Relaxed structures from a DFT study of Au on Ga's site at the Ga core of the 90° Shockley partial in GaAs (F-43m)

They can include metastable forms and reference structures, such as a clean host or a free molecule. Learned potentials proposed many of the starting structures, and made any amorphous part.

The defect in the dipole's cell (As288AuGa287, charge +1, net moment 1 μB), relaxed in r2SCAN:
576
Lattice="19.6274 -19.6999 0.0151 21.968 19.6999 -0.0305 0 0 16.0337" pbc="T T T"
As 20.441 -16.826 0.015
Ga 22.731 -15.995 0.018
As 15.682 -13.535 0.013
As 22.627 -13.539 0.011
Ga 18.003 -12.712 0.014
As 10.981 -10.256 0.023
As 17.971 -10.252 0.008
Ga 20.29 -9.435 0.005
As 20.324 -6.976 0.002
As 27.202 -6.986 -0.004
Ga 22.641 -6.152 -0.001
Ga 29.505 -6.198 0.015
Ga 8.618 -6.104 0.018
As 22.761 -3.692 -0.006
As 29.563 -3.741 0.008
As 8.548 -3.636 0.021
Ga 3.824 -2.868 0.02
Ga 18.181 -2.868 -0.004
Ga 1.123 0.416 0.027
As 35.448 2.824 0.004
As 7.643 2.897 -0.003
Ga 23.463 3.709 -0.013
Ga 37.761 3.708 -0.01
As 30.601 6.103 0.03
As 16.679 6.15 -0.008
As 23.578 6.163 -0.007
Ga 18.983 6.967 -0.011
Ga 25.911 6.979 -0.001
Ga 32.939 6.954 0
As 12.136 9.418 -0.016
As 19.015 9.42 -0.002
As 25.952 9.441 -0.003
Ga 14.434 10.207 0.021
Ga 21.316 10.255 -0.009
Ga 28.28 10.267 0.011
As 21.283 12.712 -0.011
As 28.264 12.736 -0.003
Ga 16.693 13.463 -0.012
Ga 23.588 13.54 -0.012
As 23.485 15.997 -0.019
Ga 18.855 16.797 -0.02
As 3.472 -0.417 0.089
Ga 8.052 0.444 0.102
Ga 30.585 3.618 0.083
As 14.408 12.645 0.065
Ga 31.875 -3.016 0.213
Au 13.836 0.521 0.168
As 32.432 -0.627 0.723
Ga 11.651 0.686 1.569
As 34.727 -0.618 1.742
As 12.221 -3.608 1.879
As 28.789 -0.475 1.944
Ga 24.316 0.427 1.925
As 10.945 2.998 1.941
As 16.987 -16.819 2.013
Ga 19.292 -15.987 2.019
As 19.173 -13.535 2.014
As 26.046 -13.499 1.993
Ga 14.473 -12.749 2.018
Ga 21.478 -12.716 2.012
As 14.467 -10.266 2.011
As 21.441 -10.261 2.006
As 28.306 -10.251 1.989
Ga 30.615 -9.504 1.999
Ga 9.814 -9.403 2.032
Ga 16.801 -9.437 2.013
Ga 23.741 -9.433 2.006
As 30.607 -7.078 2.004
As 16.84 -6.965 2.013
As 23.77 -6.981 2.001
As 9.823 -6.912 2.022
Ga 19.178 -6.155 2.006
Ga 26.073 -6.172 1.997
Ga 12.17 -6.087 1.956
As 5.043 -3.666 2.03
As 19.301 -3.694 2.007
As 26.166 -3.716 1.992
Ga 35.11 -3.037 2.006
Ga 14.632 -2.872 1.982
Ga 21.638 -2.861 1.994
Ga 28.47 -2.932 2.008
As 21.956 -0.412 1.973
Ga 17.363 0.411 1.97
Ga 39.282 0.429 1.973
As 4.248 2.871 2.006
As 17.663 2.86 1.98
As 24.627 2.872 1.979
Ga 34.157 3.571 2.008
Ga 19.986 3.689 1.982
Ga 27.003 3.669 1.993
Ga 6.495 3.764 1.977
Ga 13.201 3.839 2.002
As 20.113 6.145 1.994
As 27.084 6.137 1.997
As 34.102 6.071 1.996
As 13.269 6.258 2.005
Ga 29.433 6.939 2.04
Ga 8.7 7.021 1.95
Ga 15.578 6.983 2.004
Ga 22.426 6.982 1.995
As 15.584 9.419 2.021
As 22.47 9.441 1.998
As 29.46 9.426 2.015
Ga 17.874 10.238 2.003
Ga 24.787 10.27 1.999
As 17.836 12.686 2.004
As 24.768 12.732 1.996
Ga 20.122 13.521 1.994
Ga 27.088 13.571 2.003
As 20.012 15.975 1.983
Ga 22.293 16.814 1.982
As 21.971 19.271 1.988
Ga 32.893 -6.303 2.112
Ga 7.367 -2.789 2.063
As 15.026 -0.439 2.113
Ga 4.682 0.426 2.067
As 31.708 2.771 2.136
As 32.857 -3.872 2.237
As 7.087 -0.33 2.207
Ga 31.034 0.396 2.45
As 11.756 -0.398 3.78
Ga 11.165 -2.801 3.94
As 38.084 -0.432 3.916
Ga 27.642 0.405 3.897
Ga 35.699 0.413 3.88
As 20.445 -16.827 4.021
Ga 22.735 -15.996 4.027
As 15.678 -13.547 4.017
As 22.62 -13.546 4.017
Ga 18.001 -12.722 4.015
Ga 24.908 -12.718 4.013
As 10.981 -10.27 4.029
As 17.973 -10.262 4.011
As 24.865 -10.273 4.008
Ga 27.158 -9.473 3.998
Ga 13.306 -9.403 4.01
Ga 20.291 -9.444 4.009
As 20.328 -6.986 4.004
As 27.158 -7.041 4.002
As 13.325 -6.915 3.993
Ga 29.467 -6.332 4.008
Ga 22.641 -6.155 4.002
Ga 15.68 -6.128 4.019
Ga 8.671 -6.02 4.035
As 29.461 -3.917 3.996
As 36.242 -3.769 4.03
As 15.772 -3.656 4.031
As 22.759 -3.7 3.994
As 8.689 -3.511 4.043
Ga 3.796 -2.878 4.022
Ga 18.149 -2.856 4.004
Ga 25.073 -2.875 3.991
As 3.467 -0.421 4.019
As 18.442 -0.406 4.019
As 25.342 -0.422 3.962
Ga 1.143 0.419 3.996
Ga 20.819 0.42 3.987
As 28.144 2.828 4.019
As 14.277 2.869 3.971
As 21.127 2.868 3.984
As 35.418 2.855 3.996
As 7.565 3.002 4.009
Ga 16.575 3.684 3.999
Ga 23.468 3.7 3.983
Ga 37.758 3.696 3.979
Ga 9.833 3.833 3.982
As 16.678 6.138 4.008
As 23.586 6.161 3.993
As 9.838 6.256 3.955
Ga 32.94 6.938 4.01
Ga 12.131 7.03 4.011
Ga 18.979 6.96 4.001
Ga 25.919 6.983 3.998
As 19.012 9.412 4.003
As 12.129 9.453 4.008
As 25.966 9.453 3.999
Ga 14.441 10.195 4.035
Ga 21.31 10.249 4.002
Ga 28.298 10.293 4.011
As 21.277 12.705 3.998
As 28.305 12.778 4.003
Ga 16.693 13.48 4.016
Ga 23.579 13.531 3.996
As 23.466 15.986 3.988
Ga 18.857 16.816 3.98
Ga 14.037 0.403 4.149
Ga 30.568 3.609 4.131
As 30.594 6.094 4.072
As 14.426 12.623 4.075
Ga 31.671 -3.043 4.24
Ga 8.064 0.616 4.317
As 31.155 -0.639 4.768
Ga 10.279 0.619 5.401
As 28.849 -0.621 5.756
As 34.784 -0.481 5.928
Ga 39.26 0.417 5.93
As 10.939 2.936 5.934
As 16.963 -16.828 6.018
Ga 19.275 -16 6.023
As 19.162 -13.545 6.023
As 26.04 -13.5 6.033
Ga 14.511 -12.71 6.022
Ga 21.469 -12.726 6.022
As 21.432 -10.27 6.016
As 14.487 -10.243 6.01
As 28.305 -10.248 6.005
Ga 30.607 -9.477 6.03
Ga 9.816 -9.404 6.033
Ga 16.819 -9.434 6.015
Ga 23.732 -9.443 6.01
As 16.858 -6.973 6.008
As 23.756 -6.994 6.008
As 30.604 -7.049 6.036
As 9.828 -6.913 6.035
Ga 19.189 -6.155 6.005
Ga 26.059 -6.2 6.006
Ga 12.175 -6.073 6.018
As 26.127 -3.754 6.004
As 5.001 -3.705 6.021
As 19.313 -3.697 5.994
As 12.228 -3.584 6.023
Ga 28.426 -3.025 5.981
Ga 21.648 -2.863 5.996
Ga 35.084 -2.945 6.017
Ga 7.304 -2.819 6.029
As 21.958 -0.415 5.983
Ga 24.285 0.439 5.977
As 4.229 2.875 6.024
As 17.691 2.862 6.004
As 24.606 2.882 5.996
Ga 13.227 3.731 5.981
Ga 20.008 3.687 5.995
Ga 26.967 3.696 5.994
Ga 34.237 3.686 6.039
Ga 6.487 3.76 6.037
As 20.12 6.145 6.003
As 34.155 6.148 6.013
As 13.255 6.174 5.992
As 27.072 6.157 6.01
Ga 8.699 7.017 5.976
Ga 15.556 6.964 6.015
Ga 22.432 6.975 6
Ga 29.417 6.967 6.048
As 15.577 9.404 6.035
As 22.469 9.433 6.004
As 29.455 9.444 6.023
Ga 17.872 10.222 6.008
Ga 24.784 10.254 6.004
As 17.844 12.667 6.008
As 24.753 12.713 6
Ga 20.122 13.529 6.001
Ga 27.068 13.541 6.002
As 20.013 15.987 5.989
Ga 22.296 16.824 5.991
As 21.989 19.284 5.968
Ga 32.901 -6.29 6.089
Ga 14.637 -2.8 6.06
As 6.75 -0.408 6.116
Ga 4.471 0.413 6.068
Ga 17.326 0.417 6.062
As 32.87 -3.856 6.17
As 14.945 -0.351 6.244
As 31.908 2.821 6.15
Ga 32.554 0.441 6.458
As 10.187 -0.396 7.678
Ga 10.815 -2.787 7.927
As 25.496 -0.418 7.92
Ga 27.892 0.419 7.888
Ga 35.939 0.388 7.885
Ga 9.862 3.782 7.945
As 20.43 -16.828 8.032
Ga 22.717 -15.996 8.035
As 15.683 -13.537 8.031
As 22.621 -13.54 8.029
Ga 18.005 -12.717 8.031
Ga 24.901 -12.677 8.023
As 10.981 -10.259 8.041
As 17.973 -10.257 8.024
As 24.876 -10.234 8.018
Ga 13.316 -9.427 8.019
Ga 20.291 -9.438 8.021
Ga 27.177 -9.427 8.006
As 13.358 -6.954 7.997
As 20.327 -6.978 8.015
As 27.199 -6.981 8.014
Ga 15.707 -6.154 8.015
Ga 22.642 -6.151 8.012
Ga 29.504 -6.195 8.032
Ga 8.596 -6.125 8.039
As 36.234 -3.794 8.004
As 8.506 -3.667 8.042
As 15.839 -3.699 8.006
As 22.763 -3.691 8.004
As 29.563 -3.739 8.026
Ga 3.813 -2.869 8.038
Ga 18.196 -2.874 8.007
Ga 25.082 -2.86 8.001
As 18.547 -0.43 7.995
As 38.239 -0.437 7.971
Ga 1.112 0.414 8.047
Ga 20.861 0.422 7.985
As 35.448 2.823 8.022
As 7.625 2.878 8.011
As 21.14 2.871 8.002
As 28.179 2.857 7.977
As 14.361 3.005 8.003
Ga 23.47 3.709 8.003
Ga 37.762 3.706 8.008
Ga 16.643 3.755 8.009
As 30.599 6.102 8.046
As 9.836 6.214 7.968
As 16.712 6.188 8.016
As 23.58 6.162 8.009
Ga 12.132 6.988 7.992
Ga 19.006 6.993 8.009
Ga 25.91 6.975 8.016
Ga 32.938 6.952 8.018
As 12.133 9.417 8.002
As 19.026 9.439 8.015
As 25.947 9.435 8.014
Ga 14.431 10.209 8.039
Ga 21.323 10.265 8.008
Ga 28.273 10.256 8.028
As 21.284 12.719 8.006
As 28.248 12.721 8.014
Ga 16.693 13.465 8.005
Ga 23.587 13.542 8.006
As 23.478 15.997 7.998
Ga 18.857 16.798 7.998
As 3.454 -0.419 8.109
Ga 7.899 0.397 8.101
Ga 30.583 3.617 8.099
As 14.407 12.646 8.082
Ga 31.875 -3.015 8.23
Ga 13.882 0.626 8.288
As 32.433 -0.626 8.741
Ga 11.645 0.617 9.33
As 34.728 -0.618 9.759
As 12.248 -3.573 9.874
Ga 24.334 0.429 9.937
As 10.968 2.938 9.921
As 16.987 -16.82 10.034
Ga 19.292 -15.988 10.04
As 19.173 -13.536 10.034
As 26.042 -13.507 10.01
Ga 14.473 -12.751 10.036
Ga 21.477 -12.715 10.032
As 14.469 -10.269 10.029
As 21.44 -10.26 10.025
As 28.302 -10.247 10.004
Ga 30.611 -9.5 10.012
Ga 9.819 -9.395 10.048
Ga 16.805 -9.444 10.03
Ga 23.74 -9.43 10.024
As 30.606 -7.075 10.021
As 16.848 -6.977 10.03
As 23.768 -6.977 10.019
As 9.833 -6.903 10.036
Ga 19.183 -6.16 10.021
Ga 26.071 -6.168 10.015
Ga 12.182 -6.057 9.964
As 5.03 -3.673 10.049
As 19.315 -3.7 10.019
As 26.163 -3.712 10.01
Ga 35.11 -3.037 10.024
Ga 21.649 -2.859 10.008
Ga 28.468 -2.929 10.025
Ga 14.691 -2.817 9.985
As 28.783 -0.472 9.959
As 15.23 -0.408 10.031
As 21.986 -0.412 9.981
Ga 17.515 0.412 10.02
Ga 39.287 0.429 9.998
As 4.234 2.868 10.022
As 17.719 2.869 10.008
As 24.633 2.875 9.998
Ga 34.156 3.57 10.026
Ga 20.021 3.701 10.01
Ga 27.006 3.671 10.01
Ga 6.484 3.751 9.984
Ga 13.208 3.829 9.973
As 27.087 6.14 10.015
As 34.101 6.07 10.013
As 13.271 6.246 10.013
As 20.129 6.155 10.012
Ga 8.693 7.024 9.961
Ga 15.576 6.99 10.019
Ga 22.437 6.989 10.014
As 15.584 9.423 10.037
As 22.474 9.446 10.015
As 29.464 9.429 10.032
Ga 17.875 10.243 10.021
Ga 24.789 10.271 10.017
As 17.837 12.689 10.021
As 24.765 12.731 10.013
Ga 20.123 13.525 10.013
Ga 27.083 13.566 10.021
As 20.013 15.978 10.002
Ga 22.294 16.816 10.003
As 21.98 19.274 10.02
Ga 32.892 -6.301 10.129
Ga 7.349 -2.799 10.088
Ga 4.653 0.422 10.099
Ga 29.435 6.942 10.057
As 7.035 -0.346 10.245
As 31.706 2.771 10.153
As 32.857 -3.871 10.254
Ga 31.03 0.397 10.466
As 11.789 -0.365 11.645
Ga 11.195 -2.752 11.932
As 38.083 -0.432 11.936
Ga 27.641 0.407 11.918
Ga 35.698 0.413 11.897
As 14.29 2.867 11.948
Ga 9.834 3.824 11.928
As 20.448 -16.827 12.044
Ga 22.738 -15.997 12.047
As 15.678 -13.546 12.035
As 22.622 -13.546 12.037
Ga 18.001 -12.721 12.036
Ga 24.91 -12.719 12.028
As 10.983 -10.265 12.045
As 17.973 -10.262 12.033
As 24.865 -10.273 12.025
Ga 27.157 -9.471 12.014
Ga 13.307 -9.394 12.023
Ga 20.291 -9.442 12.029
As 20.328 -6.984 12.025
As 27.157 -7.039 12.019
As 13.33 -6.905 12
Ga 29.466 -6.331 12.025
Ga 22.64 -6.152 12.021
Ga 15.687 -6.122 12.028
Ga 8.68 -6.008 12.046
As 29.459 -3.916 12.014
As 36.242 -3.769 12.048
As 15.794 -3.656 12.025
As 22.758 -3.696 12.015
As 8.71 -3.499 12.05
Ga 3.801 -2.877 12.045
Ga 18.172 -2.857 12.017
Ga 25.072 -2.872 12.011
As 18.559 -0.418 12.045
As 25.34 -0.419 11.986
Ga 1.155 0.42 12.034
Ga 14.098 0.384 12.011
Ga 20.892 0.421 12.015
As 28.145 2.83 12.038
As 21.149 2.873 12.013
As 35.418 2.855 12.014
As 7.569 2.987 12.01
Ga 16.582 3.688 12.004
Ga 23.481 3.706 12.007
Ga 37.758 3.696 11.999
As 16.684 6.141 12.018
As 9.838 6.249 11.955
As 23.594 6.166 12.013
Ga 32.941 6.941 12.027
Ga 12.127 7.033 12.002
Ga 18.983 6.964 12.014
Ga 25.925 6.989 12.016
As 19.015 9.415 12.019
As 12.127 9.457 12.02
As 25.971 9.458 12.017
Ga 14.44 10.196 12.048
Ga 21.313 10.253 12.019
Ga 28.303 10.3 12.028
As 21.279 12.708 12.016
As 28.312 12.784 12.018
Ga 16.693 13.481 12.033
Ga 23.581 13.534 12.015
As 23.469 15.989 12.009
Ga 18.858 16.816 11.999
As 3.486 -0.419 12.073
Ga 30.568 3.611 12.148
As 30.595 6.097 12.09
As 14.425 12.625 12.092
Ga 31.669 -3.043 12.257
Ga 8.096 0.602 12.319
As 31.152 -0.639 12.785
Ga 10.363 0.635 13.321
As 28.848 -0.622 13.775
As 34.78 -0.482 13.944
Ga 39.259 0.418 13.95
As 10.92 2.96 13.908
Ga 13.196 3.743 13.915
As 16.965 -16.827 14.037
Ga 19.278 -15.999 14.043
As 19.163 -13.543 14.043
As 26.049 -13.501 14.046
Ga 14.51 -12.706 14.039
Ga 21.471 -12.724 14.041
As 21.432 -10.268 14.035
As 28.308 -10.252 14.019
As 14.486 -10.238 14.025
Ga 30.609 -9.478 14.044
Ga 9.821 -9.396 14.049
Ga 16.816 -9.425 14.034
Ga 23.732 -9.442 14.027
As 16.853 -6.963 14.025
As 23.755 -6.993 14.027
As 9.838 -6.902 14.046
Ga 19.187 -6.152 14.027
Ga 26.058 -6.2 14.025
Ga 12.184 -6.055 14.022
As 26.125 -3.754 14.023
As 5.022 -3.694 14.039
As 19.311 -3.696 14.022
As 12.252 -3.564 14.016
Ga 28.425 -3.026 13.999
Ga 21.648 -2.862 14.021
Ga 35.083 -2.946 14.034
Ga 7.335 -2.817 14.041
Ga 14.662 -2.776 14.042
As 21.972 -0.415 14.031
Ga 17.363 0.408 14.022
Ga 24.295 0.439 14.012
As 4.248 2.877 14.042
As 17.682 2.857 14.014
As 24.613 2.884 14.021
Ga 20 3.69 14.014
Ga 26.971 3.699 14.016
Ga 6.507 3.76 14.039
As 20.119 6.146 14.018
As 34.155 6.15 14.029
As 13.254 6.19 13.992
As 27.075 6.16 14.029
Ga 8.708 7.012 13.981
Ga 15.557 6.963 14.019
Ga 22.433 6.978 14.017
As 15.577 9.404 14.05
As 22.471 9.435 14.021
As 29.459 9.45 14.04
Ga 17.873 10.22 14.024
Ga 24.788 10.26 14.021
As 17.844 12.666 14.025
As 24.761 12.719 14.017
Ga 20.123 13.527 14.018
Ga 27.079 13.55 14.017
As 20.014 15.986 14.007
Ga 22.297 16.823 14.011
As 21.987 19.283 13.992
As 30.605 -7.05 14.052
Ga 32.901 -6.29 14.106
As 15.002 -0.329 14.122
Ga 4.537 0.421 14.11
Ga 34.236 3.687 14.056
Ga 29.42 6.972 14.066
As 32.869 -3.857 14.187
As 6.847 -0.396 14.176
As 31.908 2.823 14.167
Ga 32.552 0.441 14.474
As 10.454 -0.327 15.696
Ga 10.879 -2.769 15.943
Ga 27.894 0.419 15.911
Ga 35.934 0.389 15.9
Ga 9.875 3.795 15.943
Ga 24.906 -12.677 16.036
As 24.879 -10.234 16.033
Ga 13.315 -9.421 16.033
Ga 27.181 -9.432 16.022
As 13.353 -6.946 16.011
Ga 15.698 -6.138 16.031
As 36.233 -3.796 16.02
As 15.818 -3.672 16.024
Ga 25.081 -2.862 16.022
As 18.495 -0.422 16.019
As 25.499 -0.42 15.95
As 38.232 -0.439 15.985
Ga 20.827 0.421 16.016
As 21.127 2.868 16.02
As 28.181 2.857 15.996
As 14.216 3.021 15.991
Ga 16.555 3.695 16.004
As 9.845 6.222 15.983
Ga 12.141 6.988 16.005
